Calculated properties

rock salt ScS was studied in DFT-LDA, where its elastic constant C44 equals 37.75 GPa, its Poisson's ratio (Hill average) equals 0.271, its longitudinal speed of sound in a polycrystal equals 7.305 km/s, its transverse speed of sound in a polycrystal equals 4.097 km/s and its elastic Debye temperature equals 531.6 K.
Within DFT (PBEsol), Hg3STe2 (I-4m2) is found to have a density of 7.832 g/cm³, a mean distance to the nearest neighbour of 2.704 Å, a lattice constant a of 4.487 Å, a lattice constant c of 18.73 Å and a mean distance from the Hg site to its 4 nearest neighbours of 2.736 Å.